First-principles data

| Compound | System | Method | Remark | ΔEsw (switching barrier) [meV per formula unit] | ΔE(reversed − initial), same dopant site occupancy [meV per formula unit] | Spontaneous polarization Ps (half the switched charge along c) [μC/cm2] |
|---|---|---|---|---|---|---|
| Ho-doped polar orthorhombic ZrO2 (Pca2₁) with Ho on 6.25% of cation sites and charge-compensating vacancies on 1.56% of O sites | stress-free, one quasi-random Zr30Ho2O63 cell, uniform polarization reversal through the tetragonal structure | DFT (PBEsol) | not checked against measurements | 30.4 | 12.8 | 48.9 |
| polar orthorhombic (Pca21) HfO2 with Nd on 6.25% of the cation sites and compensating vacancies on 1.56% of the O sites | (111) film at 0% biaxial strain, one quasi-random Hf30Nd2O63 cell, uniform polarization reversal with oxygen crossing the cation planes, through Pbcm | DFT (r2SCAN) | not checked against measurements | 166.1 | 5.2 | 67.9 |
| Pca2₁ Hf0.5Zr0.5O2 with Sr on 6.25% and W on 6.25% of the cation sites | stress-free, one quasi-random Hf14Zr14Sr2W2O64 cell, uniform polarization reversal with oxygen crossing the cation planes, through Pbcm | r2SCAN+rVV10 | not checked against measurements | 126.9 | 2.0 | 68.1 |
| AlN (wurtzite), Mg content 8.33% and Hf content 8.33% of cation sites | (0001) film at -3% biaxial strain, one quasi-random Al40Mg4Hf4N48 cell, uniform polarization reversal through the layered hexagonal structure | DFT (PBEsol) | not checked against measurements | 525.3 | 6.6 | 140.1 |